DFT results

Compound	Space group	Theory	Volume [A^3/atom]
InB3N2As2	No. 156	r2SCAN	12.4